{"formula": "In7Te10", "sg": "R32", "case": "Al incorporated on the Te sublattice (AlTe) (site 3 of 5), 1 in every 20 substituted", "xc": "GW (G₀W₀@r2SCAN)", "calculated maximum gap around the Fermi energy [eV]": 1.142, "calculated electronic gap between occupied and empty levels [eV]": 1.142}
{"formula": "Zn3S2Te", "sg": "Imm2", "xc": "evGW0@r2SCAN", "calculated maximum gap around the Fermi energy [eV]": 2.414, "calculated electronic gap between occupied and empty levels [eV]": 2.414}
{"formula": "AgCu2PS4", "sg": "Pmn2_1", "case": "Cd incorporated on the Ag sublattice (CdAg), 1 in every 4 substituted", "xc": "r2SCAN+SOC", "calculated maximum gap around the Fermi energy [eV]": 0.544, "calculated electronic gap between occupied and empty levels [eV]": 0.000}
{"formula": "I3RhTe6", "sg": "R-3c", "case": "Ir incorporated on the Rh sublattice (IrRh), 1 in every 4 substituted", "xc": "SCAN+rVV10", "calculated maximum gap around the Fermi energy [eV]": 1.016, "calculated electronic gap between occupied and empty levels [eV]": 1.016}